Computed values

- N2H10P2O6 in No. 56: r²SCAN+rVV10 electron effective mass along the c axis 0.77 m_e, electron effective mass along [010] 0.80 m_e, me* along a 1.8 m_e
- Ca-Pt-Ga-Sn compound Ca3PtGa3Sn2 in No. 189: r2SCAN volume 22.5 A^3/atom
- Y-Ga-Al compound Y3Ga7Al2 in No. 65: r2SCAN ε2^inter(0.5 eV) 77, ε2^inter(0.75 eV) 59, ε2^inter(1 eV) 41, ε2^inter(1.25 eV) 37, ε2^inter(1.5 eV) 33, ε2^inter(2 eV) 29
- Sr-Pt-Ga compound Sr2PtGa10 in No. 139: r2SCAN Pt 5d PDOS per atom integrated over occupied states 8.9, DOS-weighted average of E − EF over occupied Pt 5d states -3.98 eV, Ga 4s PDOS per atom integrated over occupied states 1.1, DOS-weighted average of E − EF over occupied Ga 4s states -6.63 eV, Ga 4p PDOS per atom integrated over occupied states 2.2, DOS-weighted average of E − EF over occupied Ga 4p states -3.46 eV
- Ta3Te4 (tantalum telluride) in No. 12: HSE06 theoretical band gap Eg 0.00 eV
- V-Mo-Co compound V6Mo5Co in No. 71: r2SCAN volume 13.9 A^3/atom
- Sr2Pd3AuGe4 in P-4m2: r2SCAN ⟨q_Bader⟩(Sr) 1.42 e, ⟨q_Bader⟩(Pd) -0.70 e, ⟨q_Bader⟩(Au) -0.76 e, ⟨q_Bader⟩(Ge) 0.01 e
- ZrThN2Te in No. 11: r2SCAN average Bader volume per Th atom 20.6 Å^3, average Bader volume per Zr atom 13.0 Å^3, average Bader volume per N atom 14.7 Å^3, average Bader volume per Te atom 42.8 Å^3